{"compound": "YCu3Ga2", "space_group": "P63/mmc", "system": "(10-10) surface, 7.1 Å film", "method": "r2SCAN meta-GGA", "N(E) within ~0.2 eV of E_F [states/eV per atom]": 0.411}
{"compound": "H4MnPO5F", "space_group": "P-1", "system": "neutral O vacancy (site 2 of 5), 24-atom cell, from the pure elements", "method": "HSE06 hybrid DFT", "remark": "doubtful: it includes the strain energy of another functional's geometry", "formation energy E_f [eV]": 4.50}
{"compound": "gamma-Nb5Si3", "system": "silicon-site indium, 1/12 substitution", "method": "HSE12s", "remark": "doubtful: the average over energy may be far from the value at the Fermi level itself, and can even change the other way", "N(E) within ~0.4 eV of E_F [states/eV per atom]": 0.434}
{"compound": "SrPdCuGe2", "space_group": "I-4m2, tetragonal", "system": "(1 0 0) surface, d_slab = 8.6 Å", "method": "DFT-LDA", "N(E) within ~0.2 eV of E_F [states/eV per atom]": 0.612}
{"compound": "SrPd4Si2", "space_group": "P4_2/mnm, tetragonal", "system": "neutral palladium monovacancy, 28-atom supercell, referenced to the pure elements", "method": "DFT (PBEsol)", "formation energy E_f [eV]": 2.10}
{"compound": "ZnBi2O6", "space_group": "P-31m, trigonal", "system": "(11-20) surface, d_slab = 10.9 Å", "method": "MACE-MPA-0 (machine-learned potential)", "specific surface energy [J/m2]": 0.56}
{"compound": "ZrTiSnS6", "space_group": "P3m1, trigonal", "system": "neutral titanium monovacancy, supercell of 36 atoms", "method": "r2SCAN+D3(BJ)", "remark": "doubtful: the moment doesn't fit the electron count, so bands are partly filled on this k-mesh", "total magnetic moment per cell [μ_B]": 0.667, "largest on-site spin moment [μ_B]": 0.125}
{"compound": "Ba5Sr4Mg", "space_group": "P4/mmm, tetragonal", "system": "(1 0 1) surface, d_slab = 12.9 Å", "method": "r2SCAN meta-GGA", "avg. NN distance r_NN [Å]": 4.112, "height difference between the highest and lowest nuclei in the film [Å]": 13.21, "minimum interatomic distance [Å]": 3.749}
{"compound": "Zr2Cu2GeSiP2", "space_group": "P-4m2", "system": "Ta substituting for Zr, 1 in 8", "method": "r2SCAN meta-GGA", "unit-cell parameter a [Å]": 3.589, "unit-cell edge length c [Å]": 9.491, "average distance from the dopant site to its 12 nearest neighbors [Å]": 2.868, "ΔV/V (per-atom volumes) [%]": -1.037}
{"compound": "TiAuIn2", "space_group": "P4/mmm, tetragonal", "system": "indium-site aluminum, 1/16 substitution", "method": "r2SCAN meta-GGA", "N(E) within ~0.4 eV of E_F [states/eV per atom]": 0.523}
{"compound": "AsTe2", "space_group": "P-3m1, trigonal", "system": "(10-11) surface, d_slab = 15.0 Å", "method": "HISS", "remark": "doubtful: it includes the strain energy of another functional's geometry", "specific surface energy [J/m2]": 0.17}
{"compound": "Pb3O4", "space_group": "Pbam, orthorhombic", "expt.": "Pb3O4 (P42/mbc): band gap 2.1 eV (diffuse reflectance spectroscopy)", "method": "HSE06 hybrid DFT", "calculated width of the largest electronic gap close to E_F [eV]": 1.876, "calculated E_LUMO − E_HOMO [eV]": 1.876}
{"compound": "B4PAsSb2", "space_group": "Pmm2, orthorhombic", "system": "arsenic-site sulfur, 1/8 substitution", "method": "DFT-LDA", "remark": "doubtful: it includes the strain energy of another functional's geometry", "substitution energy E_sub [eV]": 0.71}
{"compound": "Cs3Rb2AuBi2", "space_group": "R-3m, rhombohedral", "method": "optB88-vdW", "calculated band gap E_g [eV]": 0.47}
{"compound": "K3TaSeTe3", "space_group": "R3m, rhombohedral", "system": "tellurium-site antimony, 1/12 substitution", "method": "r2SCAN meta-GGA", "total magnetic moment per cell [μ_B]": 1, "largest on-site spin moment [μ_B]": 0.314}
{"compound": "Ca3Cu8Ga3", "space_group": "P-1", "system": "neutral Ga-on-Cu antisite (next to 3 Ca, 3 Cu and 4 Ga), 28-atom cell, from the pure elements", "method": "HSE06 hybrid DFT", "remark": "doubtful: it includes the strain energy of another functional's geometry", "formation energy E_f [eV]": -0.16}